DFT results

CuMoTi [No. 129], neutral point defect Cu_Ti, 24-atom cell, from the pure elements
functional: r2SCAN
energy of formation: 1.4 eV

ordered Ge0.5Si0.5O2 [No. 109], neutral point defect Si_Ge, 48-atom cell, from the pure elements
functional: MACE-MPA-0 (machine-learned potential)
energy of formation: -2.9 eV

Cr2Ba3S6 [No. 167], neutral point defect V_Cr (site 2 of 2), 44-atom cell, from the pure elements
functional: HSE06
remark: not the ground state; doubtful: it includes the strain energy of another functional's geometry
energy of formation: 7.0 eV

PdMg2 [No. 141], neutral point defect V_Mg (6-fold site), 48-atom cell, Mg-rich
functional: r2SCAN+SOC
remark: doubtful: it includes the strain energy of another functional's geometry
energy of formation: 1.7 eV

rhombohedral perovskite GaLaO3, neutral point defect V_La, 30-atom cell, from the pure elements
functional: PET-OMat-S (machine-learned potential)
energy of formation: 12.1 eV

Ta2ZrHfTe8 [No. 164], neutral point defect V_Ta, 36-atom cell, from the pure elements
functional: MACE-MPA-0 (machine-learned potential)
remark: doubtful: it includes the strain energy of another functional's geometry
energy of formation: 1.6 eV

MoSi2O6 [No. 15], neutral point defect Cu_i, 36-atom cell, from the pure elements
functional: PBEsol
energy of formation: 1.5 eV

CaSb2F12 [No. 5], neutral point defect O_i, 45-atom cell, from the pure elements
functional: SevenNet-0+D3(BJ) (machine-learned potential)
energy of formation: 2.4 eV

NbHf3CN2 [No. 44], neutral point defect V_Nb, 35-atom cell, from the pure elements
functional: r2SCAN
energy of formation: 3.5 eV

ordered Ta0.25Nb0.75Al3 [No. 10], neutral point defect Ta_Al (site 3 of 6), 32-atom cell, from the pure elements
functional: HSE06
remark: doubtful: it includes the strain energy of another functional's geometry
energy of formation: 1.9 eV

Pt2S2SeTe [No. 10], neutral point defect V_Se, 24-atom cell, from the pure elements
functional: PET-MAD-S 1.6 (machine-learned potential)
remark: doubtful: it includes the strain energy of another functional's geometry
energy of formation: 2.0 eV

Zn6Ag5La3 [No. 12], neutral point defect V_La (18-fold site), 28-atom cell, from the pure elements
functional: r2SCAN+D4
energy of formation: 2.8 eV

In3Ga2Al2As7 [P1], neutral As-on-Ga antisite (site 2 of 2), 28-atom cell, from the pure elements
functional: HSE06
remark: doubtful: it includes the strain energy of another functional's geometry
energy of formation: 2.4 eV

CsRbH2 [Cmmm], neutral Cs-on-Rb antisite, under +1.2% of biaxial strain in the (110) plane, 32-atom cell, from the pure elements
functional: PET-OMat-S+D3(BJ) (machine-learned potential)
remark: doubtful
energy of formation: 0.0 eV

Al2InN3 [No. 9], neutral point defect V_N (site 1 of 3), 36-atom cell, from the pure elements
functional: r2SCAN
energy of formation: 3.8 eV

LaZnAl2Si [I4mm], neutral La vacancy, 25-atom cell, from the pure elements
functional: WC
remark: doubtful: it includes the strain energy of another functional's geometry
energy of formation: 3.6 eV

MoAl2Sr3O9 [No. 164], neutral point defect V_Sr (site 2 of 2), 45-atom cell, from the pure elements
functional: r2SCAN+rVV10
remark: doubtful: it includes the strain energy of another functional's geometry
energy of formation: 9.2 eV

ThCr2Si2-type BaRu2As2 [I4/mmm], neutral Ru vacancy, 25-atom cell, from the pure elements
functional: PBEsol
energy of formation: 1.2 eV

InHf4Te8 [No. 166], neutral point defect V_Hf (site 1 of 2), 26-atom cell, from the pure elements
functional: MS1
remark: doubtful: it includes the strain energy of another functional's geometry
energy of formation: 2.3 eV

Al3Nb12Ti [No. 47], neutral point defect Al_Nb (site 4 of 5), 32-atom cell, from the pure elements
functional: r2SCAN+D3(BJ)
energy of formation: -0.1 eV

SnGe11 [Pm], neutral Ge vacancy (site 5 of 11), 24-atom cell, Sn-rich
functional: PET-OMAD-S (machine-learned potential)
energy of formation: 2.3 eV

WSe2 [P-6m2], neutral W vacancy (site 1 of 3), 36-atom cell, Se-rich
functional: MACE-MPA-0 (machine-learned potential)
remark: doubtful: it includes the strain energy of another functional's geometry
energy of formation: 1.2 eV

Ga3PtY4 [No. 1], neutral point defect V_Ga (site 1 of 3), 32-atom cell, from the pure elements
functional: HSE06
remark: doubtful: it includes the strain energy of another functional's geometry
energy of formation: 2.2 eV

MgCdZn8Te10 [P1], neutral Zn-on-Te antisite (site 8 of 10), 40-atom cell, from the pure elements
functional: HSE06
remark: doubtful: it includes the strain energy of another functional's geometry
energy of formation: 4.0 eV